At the MACE-MPA-0 (machine-learned potential) level, MgYRh2Sn2 in P-3m1 shows a lowest zone-center optical phonon frequency (negative if imaginary) of 78.58 1/cm.
According to HSE, Pt3Ni3Cd2 in Pmmm has a magnetic moment per atom of 0.36 μB per atom.
According to GGA-PBEsol, SrB2S4 in Cccm has a lowest zone-center optical phonon frequency (negative if imaginary) of 51.94 1/cm.
At the SevenNet-l3i5 (machine-learned potential) level, Sc5RhZn4 in P4/mmm shows a shear modulus (VRH average) of 26.04 GPa, a Young's modulus E in the Hill approximation of 70.47 GPa, a single-crystal elastic constant C11 of 106.9 GPa, a single-crystal elastic constant C12 of 66.67 GPa, a single-crystal elastic constant C13 of 69.05 GPa and a single-crystal elastic constant C33 of 97.27 GPa.
According to HSE, InGeP in R3m has a bulk modulus K of 40 GPa.
At the PBEsol+DMFT level, Ta4RhFe3 in P4/mmm (+2.25% shear strain between [100] and [001]) shows a largest paramagnetic-state d-shell local moment at long times of 1.035 Bohr magnetons, a maximum equal-time d-shell moment of 1.927 Bohr magnetons and a ratio of the quasiparticle effective mass to the band mass of 2.288.
According to vdW-DF-cx, CoNiCuAl in P4mm has a calculated energy gap of 0.00 eV.
At the r2SCAN+rVV10 level, Pb2Sn6Se7S in Cm (under biaxial strain of +2% in the (010) plane) shows a maximum first-shell bond length around selenium of 3.266 Å and a strain along the (010) plane normal of -1.013 %.
At the r²SCAN level, Pb3Mg2Se5 in R-3m ((11-20) biaxial strain, ε∥ = +2%, ε⊥ = 0) shows a calculated energy gap of 0.63 eV.
At the GGA-PBEsol level, CoNi5In2 in I4/mmm shows a density of states within about 0.2 eV of the Fermi energy of 1.093 states/eV per atom, a spin polarisation in the vicinity of the Fermi level of -68.87 %, a shear modulus (VRH average) of 72.09 GPa, a Young's modulus E in the Hill approximation of 190.6 GPa, a single-crystal elastic constant C11 of 299.7 GPa and a single-crystal elastic constant C12 of 78.63 GPa.
At the rev-vdW-DF2 level, CuS2C2O6F6 in P-1 (-1.5% uniaxial strain along [010]) shows a highest spin magnetic moment among all atomic sites of 0.659 Bohr magnetons, a total energy per atom referenced to zero strain of 0.592 meV atom⁻¹ and a uniaxial stress σ (positive in tension) of -0.480 GPa.
At the r²SCAN level, Co7Ge in Pmm2 shows a magnetic moment per atom of 1.49 μB per atom.
According to BEEF-vdW, ThTlAuSe3 in Cmcm has an electron effective mass of 0.44 m0.
At the PBEsol+DMFT level, CaFeIrGe2 in I-4m2 (under biaxial strain of +0.75% in the (100) plane) shows a largest paramagnetic-state d-shell local moment at long times of 1.416 Bohr magnetons, a maximum equal-time d-shell moment of 2.129 Bohr magnetons and a ratio of the quasiparticle effective mass to the band mass of 2.455.
At the r²SCAN level, Ba3Bi2S7 in I4/mmm shows a ΔEf of -1.25 eV atom⁻¹.
According to HSE, Ti2PSb in P63/mmc (+1% uniaxial strain along [11-20]) has a density of states within about 0.2 eV of the Fermi energy of 0.278 states/eV per atom, a total energy per atom referenced to zero strain of 0.808 meV atom⁻¹ and a uniaxial stress σ (positive in tension) of 1.480 GPa.